Computed values

Calculations on SrBaSe₂O₈ [R3̄] with GGA-PBEsol yield a ΔE_f of -1.7 eV per atom.